Formula, Space group, Functional, Result
Gd3CuSnS7, P63, r2SCAN meta-GGA, mean phonon frequency (Gd) 97 cm-1; mean phonon frequency (Cu) 139 cm-1; mean phonon frequency (Sn) 149 cm-1; mean phonon frequency (S) 241 cm-1
CsGaH4, Pnma, r2SCAN meta-GGA, mean phonon frequency (Cs) 50 cm-1; mean phonon frequency (Ga) 114 cm-1; mean phonon frequency (H) 988 cm-1
Ba3B2Se6, C2/m, r2SCAN+rVV10, mean phonon frequency (Ba) 78 cm-1; mean phonon frequency (B) 581 cm-1; mean phonon frequency (Se) 128 cm-1
BaSr2As4, Fdd2, r2SCAN+rVV10, mean phonon frequency (Ba) 92 cm-1; mean phonon frequency (Sr) 107 cm-1; mean phonon frequency (As) 134 cm-1
Ag3PdF6, P2_1/c, r2SCAN meta-GGA, mean phonon frequency (Ag) 84 cm-1; mean phonon frequency (Pd) 212 cm-1; mean phonon frequency (F) 237 cm-1
V2O5, C2/m, r2SCAN+rVV10, mean phonon frequency (V) 372 cm-1; mean phonon frequency (O) 446 cm-1
Ba3Si6O9N4, P3, r2SCAN meta-GGA, mean phonon frequency (Ba) 98 cm-1; mean phonon frequency (Si) 566 cm-1; mean phonon frequency (O) 473 cm-1; mean phonon frequency (N) 676 cm-1
Y2MnCrO6, P2_1/c, r2SCAN+U, mean phonon frequency (Y) 183 cm-1; mean phonon frequency (Mn) 298 cm-1; mean phonon frequency (Cr) 318 cm-1; mean phonon frequency (O) 427 cm-1
K3Eu(PO4)2, P2_1/m, r2SCAN meta-GGA, mean phonon frequency (K) 138 cm-1; mean phonon frequency (Eu) 129 cm-1; mean phonon frequency (P) 633 cm-1; mean phonon frequency (O) 470 cm-1
Cd4Al6O12S, I-43m, r2SCAN meta-GGA, mean phonon frequency (Cd) 119 cm-1; mean phonon frequency (Al) 487 cm-1; mean phonon frequency (O) 485 cm-1; mean phonon frequency (S) 245 cm-1
BaLa2Se4, Cmcm, r2SCAN+rVV10, mean phonon frequency (Ba) 80 cm-1; mean phonon frequency (La) 109 cm-1; mean phonon frequency (Se) 120 cm-1
Cu3ZnCr8Se16, R3m, r2SCAN meta-GGA, mean phonon frequency (Cu) 141 cm-1; mean phonon frequency (Zn) 148 cm-1; mean phonon frequency (Cr) 211 cm-1; mean phonon frequency (Se) 158 cm-1
Lu2Si2O7, C2/m, r2SCAN meta-GGA, mean phonon frequency (Lu) 138 cm-1; mean phonon frequency (Si) 593 cm-1; mean phonon frequency (O) 497 cm-1
TlFeBr3, Pnma, r2SCAN+U+rVV10, mean phonon frequency (Tl) 42 cm-1; mean phonon frequency (Fe) 144 cm-1; mean phonon frequency (Br) 104 cm-1
Ba(AsF6)F, P-1, r2SCAN meta-GGA, mean phonon frequency (Ba) 93 cm-1; mean phonon frequency (As) 351 cm-1; mean phonon frequency (F) 332 cm-1
K2PdF6, P-3m1, r2SCAN meta-GGA, mean phonon frequency (K) 117 cm-1; mean phonon frequency (Pd) 274 cm-1; mean phonon frequency (F) 301 cm-1
Ag2PbO2, C2/c, r2SCAN meta-GGA, mean phonon frequency (Ag) 103 cm-1; mean phonon frequency (Pb) 87 cm-1; mean phonon frequency (O) 385 cm-1
CrSiSe3, R-3, r2SCAN+rVV10, mean phonon frequency (Cr) 213 cm-1; mean phonon frequency (Si) 377 cm-1; mean phonon frequency (Se) 156 cm-1
BaCaZnSb2, Cmc21, r2SCAN+rVV10, mean phonon frequency (Ba) 78 cm-1; mean phonon frequency (Ca) 171 cm-1; mean phonon frequency (Zn) 117 cm-1; mean phonon frequency (Sb) 105 cm-1
ScSbS3, P21/m, r2SCAN+rVV10, mean phonon frequency (Sc) 203 cm-1; mean phonon frequency (Sb) 115 cm-1; mean phonon frequency (S) 222 cm-1
RbCd(CO3)F, P-6c2, r2SCAN meta-GGA, mean phonon frequency (Rb) 90 cm-1; mean phonon frequency (Cd) 123 cm-1; mean phonon frequency (C) 1002 cm-1; mean phonon frequency (O) 499 cm-1; mean phonon frequency (F) 200 cm-1
NaZnHP2O7, P-1, r2SCAN meta-GGA, mean phonon frequency (Na) 159 cm-1; mean phonon frequency (Zn) 164 cm-1; mean phonon frequency (H) 1473 cm-1; mean phonon frequency (P) 640 cm-1; mean phonon frequency (O) 520 cm-1
Pt2Sc2O7, Fd-3m, r2SCAN meta-GGA, mean phonon frequency (Pt) 212 cm-1; mean phonon frequency (Sc) 229 cm-1; mean phonon frequency (O) 502 cm-1
EuPdP, P6_3/mmc, r2SCAN meta-GGA, mean phonon frequency (Eu) 89 cm-1; mean phonon frequency (Pd) 122 cm-1; mean phonon frequency (P) 241 cm-1